Computed values

lanthanum iron silicide (LaFeSi) [#129], neutral v_Fe, supercell size: 24 atoms | r2SCAN | density of states N(E) averaged over approximately E_F ± 0.4 eV 0.825 states/eV per atom
intermetallic NbRu2Al [#225], Zn_Al, sublattice concentration 1/8 | r2SCAN | length of lattice vector a 6.155 Å | avg. dopant–NN distance (8 neighbors) 2.687 Å | atomic volume change ΔΩ/Ω_0 -0.024 %
ZrGeSi [#43], (010) slab, 6.8 Å thick | PBE | specific surface energy 1.58 J m⁻²
CoI2 [P-3m1], sheet, 4 layers | LDA | density of states N(E) averaged over approximately E_F ± 0.2 eV 0.900 states/eV per atom | spin polarization ratio near the Fermi energy 88.54 % | largest atomic spin magnetic moment 0.848 μ_B